4H-SiC, Co interstitial defect, 4H polytype, charge 0, spin 1/2, about Cs symmetry, nucleus: C with 4 Si at 1.88 to 1.89 Å, 4.76 Å from the atom with the most spin, mean of 2 alike by hybrid DFT (HSE06) (remark: this charge is never the stable one) -> principal ¹³C hyperfine coupling constant of smallest magnitude 3.61 MHz, ¹³C hyperfine tensor eigenvalue with the second-largest absolute value 3.74 MHz, largest-magnitude principal component of the carbon-13 HFC tensor 6.55 MHz, core-polarization contribution to the ¹³C isotropic hyperfine coupling constant -0.86 MHz
(In, Mo) co-doped rutile TiO₂ with 2 In and 1 Mo on Ti sites in 8 formula units, single-domain Imm2 phase, lowest-energy configuration sampled, clamped at its stress-free lattice, 0 K, parent rutile axes ordered a ≤ b by DFT (PBEsol) (remark: the same calculation in r2SCAN+rVV10 missed its lab check; the cell is polar, so this may be a frozen ferroelectric's response; undoped rutile TiO2 comes out much too soft) -> large-signal εr (E ∥ b, ±1 MV/cm) 68.8, field-induced polarization at 1 MV/cm along the b axis, for the stiffer field polarity 5.99 μC/cm², energy storage density at 1 MV/cm along b, in the stiffer direction 2.78 J/cm³, P_ind along b at 1 MV/cm (softer field polarity) 6.01 μC/cm², energy-storage density W at E = 1 MV/cm (E ∥ b, softer polarity) 2.81 J/cm³